Simulation summary

compound  symmetry  functional  remark  result
Nb$_{2}$W$_{5}$C$_{7}$  P-6m2, no. 187  MACE-MPA-0 (machine-learned potential)  -  C$_{44}$ 162.3 GPa; Poisson's ratio (Voigt–Reuss–Hill average) 0.305
Hf$_{2}$Se$_{3}$  R-3, no. 148  PET-OMat-S (machine-learned potential)  -  C$_{44}$ 49.42 GPa; Poisson's ratio (Voigt–Reuss–Hill average) 0.283
scheelite-type YAsO$_{4}$  I4$_{1}$/a, no. 88  DFT-r2SCAN  -  C$_{44}$ 71.88 GPa; Poisson's ratio (Voigt–Reuss–Hill average) 0.294; longitudinal sound speed in the polycrystalline material 6.986 km s⁻¹; polycrystalline shear wave velocity 3.776 km s⁻¹; Debye characteristic temperature from elastic data 552.6 K
YFeGe$_{2}$  R-3m, no. 166  DFT-r2SCAN  not the ground state; doubtful  C$_{44}$ 53.85 GPa; Poisson's ratio (Voigt–Reuss–Hill average) 0.337; longitudinal sound speed in the polycrystalline material 4.609 km s⁻¹; polycrystalline shear wave velocity 2.284 km s⁻¹; Debye characteristic temperature from elastic data 289.6 K